Computed values

Calculations on CsK4CuO2Se (space group P4/mmm, no. 123) (-0.75% [001] uniaxial strain) with r²SCAN+D3(BJ)-ATM yield an energy relative to the unstrained cell of 0.301 meV/atom and a uniaxial stress, positive in tension of -0.454 GPa.
With DFT-r2SCAN, we obtain for CdZn2In2O6 (space group R3m) (+3% biaxial strain in the (11-20) plane, other dimensions held) (remark: doubtful: two programs disagree under PBEsol) an energy relative to the unstrained cell of 21.80 meV/atom.